Simulation summary

Compound	Symmetry	Theory	Minimum distance from Cu to its nearest neighbors [angstrom]	Largest Cu–ligand distance in the first coordination shell [angstrom]
ScCu₃In₂O₆	C2/m	DFT (PBE)	1.844	1.855